Formula & System & Method & Remark & Result \\
\hline
amorphous HfO2 with 6.7 OH/nm² & reaction Hf(MeCp)2Me(OMe) → Hf(MeCp)2(OMe)* + Me* (Hf(MeCp)2Me(OMe) = methoxo(methyl)bis(methylcyclopentadienyl)hafnium), 1.19 nm² cell, gas at 10 Pa & transition-state theory on optB88-vdW//r2SCAN+rVV10 & r2SCAN+rVV10 missed its lab check on sticking probabilities; a lower path may exist; one patch of a glass that a learned potential made; other bonds change too; with estimated vibrations & log10 of the forward rate constant from the adsorbed state (s⁻¹) at 250 °C -6.0 \\
H-passivated Si(100)-2×1 with each dimer atom bonded to one H & reaction Si-H* + PH3 → Si-PH2* + H2, 1.18 nm² cell, gas at 10 Pa & transition-state theory on optB88-vdW//r2SCAN+rVV10 & r2SCAN+rVV10 missed its lab check on sticking probabilities; with estimated vibrations & log10 of the forward rate constant from the adsorbed state (s⁻¹) at 250 °C -8.6 \\
amorphous Al2O3 with 7.2 OH per nm² & reaction Ru(tmm)(CO)3 → Ru(tmm)(CO)2* + CO (Ru(tmm)(CO)3 = tricarbonyl(trimethylenemethane)ruthenium) at a full inhibitor layer of aniline (bound by aniline + OH* → C6H6N* + H2O; 4.5 per nm²), less one molecule per cell,, 1.11 nm² cell, gas at 10 Pa & transition-state theory on ωB97M-V//r2SCAN+rVV10 & not checked against measurements; from a constrained structure, not a true saddle; one patch of a glass that a learned potential made; the slab has a lower form; with estimated vibrations & log10 of the forward rate constant from the adsorbed state (s⁻¹) at 250 °C -19.6 \\
bare Cu(111) & reaction Hf(NEtMe)4 → Hf(NEtMe)3* + NEtMe* (Hf(NEtMe)4 = tetrakis(ethylmethylamido)hafnium) at a full inhibitor layer of acetylacetone (enol) (bound by Hacac → C5H7O2* + ½ H2; 2.7 per nm²), less one molecule per cell,, 1.48 nm² cell, gas at 10 Pa & transition-state theory on rev-vdW-DF2//r2SCAN+rVV10 & not checked against measurements; an unconfirmed saddle; the inhibitors move aside, over an unknown barrier; with estimated vibrations & log10 of the forward rate constant from the adsorbed state (s⁻¹) at 250 °C -2.7 \\
amorphous SiO2 with 4.1 OH/nm² & reaction WF6 → WF5* + F* (opening one of the surface's Si-O bonds), 1.45 nm² cell, gas at 10 Pa & transition-state theory on optB88-vdW//r2SCAN+rVV10 & r2SCAN+rVV10 missed its lab check on sticking probabilities; one patch of a glass that a learned potential made; the slab has a lower form; with estimated vibrations & log10 of the forward rate constant from the adsorbed state (s⁻¹) at 250 °C 1.4 \\
clean Mo(110) surface & reaction MoCl5 → MoCl5* (between the inhibitors) at a full inhibitor layer of butanethiol (bound by BuSH → C4H9S* + ½ H2; 5.9 per nm²), 1.54 nm² cell, gas at 10 Pa & transition-state theory on optB88-vdW//r2SCAN+rVV10 & not checked against measurements; each molecule is taken to wait as the bound ion; from a constrained structure, not a true saddle; the adsorbed precursor is ionized, so this holds only at about one per cell; the inhibitors move aside, over an unknown barrier; the top may be a constrained point on the way into the layer; with estimated vibrations & log10 of the forward rate constant from the adsorbed state (s⁻¹) at 400 °C -10.8 \\
bare Ru(0001) & reaction Ru(cymene)(chd) → Ru(cymene)* + chd* (Ru(cymene)(chd) = (1,3-cyclohexadiene)(p-cymene)ruthenium) at a full inhibitor layer of aniline (bound by aniline → C6H6N* + ½ H2; 1.9 per nm²), 1.57 nm² cell, gas at 10 Pa & transition-state theory on optB88-vdW//r2SCAN+rVV10 & not checked against measurements; a spectator ligand has slipped on or left its metal; from a constrained structure, not a true saddle; its electronic state is in doubt; with estimated vibrations & log10 of the forward rate constant from the adsorbed state (s⁻¹) at 250 °C -9.6 \\
4H-SiC(0001), with one H on each top Si atom & reaction Si-H* + MoO2Cl2 → Si-MoO2Cl* + HCl, 0.98 nm² cell, gas at 10 Pa & transition-state theory on HSE06-D3(BJ)//r2SCAN+rVV10 & r2SCAN+rVV10 missed its lab check on sticking probabilities; a lower path may exist; on the hexagonally stacked one of this polytype's two terraces; with estimated vibrations & log10 of the forward rate constant from the adsorbed state (s⁻¹) at 250 °C -12.4 \\
H-covered Si0.5Ge0.5(100)-(2×1) in which both atoms of every dimer carry one H each & reaction Si-H* + Ge2H6 → Si-GeH2(GeH3)* + H2, 1.22 nm² cell, gas at 10 Pa & transition-state theory on HSE06-D3(BJ)//r2SCAN+rVV10 & r2SCAN+rVV10 missed its lab check on sticking probabilities; one random arrangement of the alloy; with estimated vibrations & log10 of the forward rate constant from the adsorbed state (s⁻¹) at 250 °C -7.8 \\
amorphous TiO2 with 4.1 OH/nm² & reaction O-H* + Hf(NMe2)4 → O-Hf(NMe2)3* + HNMe2 (Hf(NMe2)4 = tetrakis(dimethylamido)hafnium) at a full inhibitor layer of butylphosphonic acid (bound by BuPO3H2 + OH* → PC4H10O3* + H2O; 3.4 per nm²), 1.46 nm² cell, gas at 10 Pa & transition-state theory on optB88-vdW//r2SCAN+rVV10 & not checked against measurements; from a constrained structure, not a true saddle; one patch of a glass that a learned potential made; with estimated vibrations & log10 of the forward rate constant from the adsorbed state (s⁻¹) at 250 °C -51.5 \\
amorphous Si3N4 with surface densities of 4.3 NH2 and 4.3 NH per nm² & reaction RuO4 → RuO4* (in which the surface's Si-N bond parts) at a full inhibitor layer of 2,2,6,6-tetramethyl-3,5-heptanedione (enol) (bound by Hthd + NH2* → C11H19O2* + NH3; 1.7 per nm²), less one molecule per cell,, 1.16 nm² cell, gas at 10 Pa & transition-state theory on HSE06-D3(BJ)//r2SCAN+rVV10 & not checked against measurements; from a constrained structure, not a true saddle; its edge-sharing tetrahedra may be unusually reactive; one patch of a glass that a learned potential made; the reference layer relaxed to a lower form; the slab has a lower form; with estimated vibrations & log10 of the forward rate constant from the adsorbed state (s⁻¹) at 250 °C -26.0 \\
clean W(110) surface & reaction Mo(NtBu)2(NMe2)2 → Mo(NtBu)(NMe2)2* + NtBu* (Mo(NtBu)2(NMe2)2 = bis(tert-butylimido)bis(dimethylamido)molybdenum) at a full inhibitor layer of butylphosphonic acid (bound by BuPO3H2 → PC4H10O3* + ½ H2; 5.4 per nm²), less one molecule per cell,, 1.48 nm² cell, gas at 10 Pa & transition-state theory on optB88-vdW//r2SCAN+rVV10 & not checked against measurements; a surface atom is drawn up, over an unknown barrier; from a constrained structure, not a true saddle; the reference layer relaxed to a lower form; the top may be a constrained point on the way into the layer; with estimated vibrations & log10 of the forward rate constant from the adsorbed state (s⁻¹) at 250 °C -78.7 \\
hydroxylated (-111) surface of monoclinic ZrO2, with 4.5 bridging OH groups per nm² & reaction O-H* + Hf(MeCp)2Me(OMe) → O-Hf(MeCp)2(OMe)* + CH4 (Hf(MeCp)2Me(OMe) = methoxo(methyl)bis(methylcyclopentadienyl)hafnium), 1.33 nm² cell, gas at 10 Pa & transition-state theory on ωB97M-V//r2SCAN+rVV10 & r2SCAN+rVV10 missed its lab check on sticking probabilities; includes a rearrangement of the surface; other bonds change too; with estimated vibrations & log10 of the forward rate constant from the adsorbed state (s⁻¹) at 250 °C 6.1 \\
amorphous Ta2O5 with 4.7 OH/nm² & reaction [C2H3O2]* + MoCl5 → Cl* + [C2H3O2]MoCl4* at a full inhibitor layer of acetic acid (bound by AcOH + OH* → C2H3O2* + H2O; 3.9 per nm²), less one molecule per cell,, 1.27 nm² cell, gas at 10 Pa & transition-state theory on optB88-vdW//r2SCAN+rVV10 & not checked against measurements; a higher saddle may lie on the way; an unconfirmed saddle; one patch of a glass that a learned potential made; other bonds change too; the slab has a lower form; with estimated vibrations & log10 of the forward rate constant from the adsorbed state (s⁻¹) at 400 °C 9.3 \\
amorphous MoO3 with an OH density of 4.1 nm⁻², as a model of native Mo oxide & reaction [C4H9S]* + MoO2Cl2 → Cl* + [C4H9S]MoO2Cl at a full inhibitor layer of butanethiol (bound by BuSH + OH* → C4H9S* + H2O; 4.1 per nm²), less one molecule per cell,, 1.46 nm² cell, gas at 10 Pa & transition-state theory on optB88-vdW//r2SCAN+rVV10 & not checked against measurements; from a constrained structure, not a true saddle; one patch of a glass that a learned potential made; with estimated vibrations & log10 of the forward rate constant from the adsorbed state (s⁻¹) at 400 °C 3.9 \\
bare C54-TiSi2(001) & reaction [C5H7O2]* + Hf(NMe2)4 → NMe2* + [C5H7O2]Hf(NMe2)3* (Hf(NMe2)4 = tetrakis(dimethylamido)hafnium) at a full inhibitor layer of acetylacetone (enol) (bound by Hacac → C5H7O2* + H*; 2.6 per nm²), 1.57 nm² cell, gas at 10 Pa & transition-state theory on rev-vdW-DF2//r2SCAN+rVV10 & not checked against measurements; from a constrained structure, not a true saddle; the slab has a lower form; with estimated vibrations & log10 of the forward rate constant from the adsorbed state (s⁻¹) at 250 °C -11.6 \\